Formula  Symmetry  Case  Method  Remark  Result
CaCd2P2  P-3m1  bands: hse06, direction: fastest, kelvin: 600, field: 100, length: 50, height: 0.9  ensemble Monte Carlo (on r2SCAN's valleys corrected by HSE06, with an input set by hand)  with an input chosen by hand  electron vd,max (600 K) 1.057 10⁷ cm/s; E-field to attain 90% of max. electron velocity (600 K) 44 kV/cm; (v_peak − vd(2E_peak))/v_peak for electrons at 600 K 15 %; electron drift velocity vd (E = 100 kV/cm, T = 600 K) 1.00 10⁷ cm/s; average electron energy at 100 kV/cm and 600 K 0.365 eV; 600 K electron v_avg from x = 0 to 50 nm under an applied field of 100 kV/cm 1.35 10⁷ cm/s
Rb2Li2SiO4  P-1  -  ensemble Monte Carlo (on r2SCAN's valleys corrected by HSE06)  still rising where the simulation ends  electron vd,max (600 K) 1.252 10⁷ cm/s